Calculated properties

Cd3Se2Te in P3m1 by r²SCAN0 -> calculated VBM–CBM gap 1.9 eV
YIr2Ga2 intermetallic in I4/mmm by AM05+U -> calculated VBM–CBM gap 0.0 eV
TiGeP2O in Cc by CAM-B3LYP+SOC -> calculated VBM–CBM gap 4.1 eV
Pd5In intermetallic in P4/mmm by HSE06 hybrid DFT -> calculated VBM–CBM gap 0.0 eV